Computed values

AlHf2Si (100) in No. 38 by r2SCAN => surface energy 2.03 J m-2
CuO3SSr2V in No. 129 by r2SCAN (remark: the magnetic order is undecided) => largest local moment 1.45 Bohr magnetons, magnetization 0.00 T, absolute spin polarisation at the Fermi level 0.00 %, energy of the lowest non-ferromagnetic order relative to the ferromagnetic state -1 meV per magnetic atom